First-principles data

SrBa₂PbTeSe₃ [No. 6] by GGA-PBEsol => bulk modulus 42 GPa
CaAuO₂ [No. 12] by GGA-PBEsol => bulk modulus 104 GPa
BaIn₂PbO₆ [No. 148] by HISS => bulk modulus 95 GPa
Ru2AlGa [P4/mmm] by r²SCAN => bulk modulus 227 GPa
CaAg₅Mg [No. 119] by GGA-PBEsol => bulk modulus 77 GPa
TaRhNi [No. 194] by PET-OMat-S (machine-learned potential) => bulk modulus 241 GPa
ZrAlC₂ [No. 123] by DFT-LDA => bulk modulus 208 GPa
ZrSn₂S₅Se [No. 156] by PET-OMat-S+D3(BJ) (machine-learned potential) => bulk modulus 39 GPa
LuCoIrGe₂ [No. 119] by PET-OMat-S (machine-learned potential) => bulk modulus 143 GPa
CuIn₃N₂S₂ [No. 115] by SevenNet-l3i5 (machine-learned potential) => bulk modulus 94 GPa
AlVO₄ [No. 227] by PET-MAD-S 1.6 (machine-learned potential) => bulk modulus 199 GPa
Ca₂Cu₃ [No. 71] by PET-OMat-S (machine-learned potential) => bulk modulus 51 GPa
Pb₂In₂STe₄ [No. 160] by rVV10 => bulk modulus 35 GPa
ScTaMo₄ [No. 216] by HSE => bulk modulus 218 GPa
Mg6Au2Pd [P-3m1] by GGA-PBEsol => bulk modulus 67 GPa
AlGeP [No. 156] by PET-OMat-S (machine-learned potential) => bulk modulus 72 GPa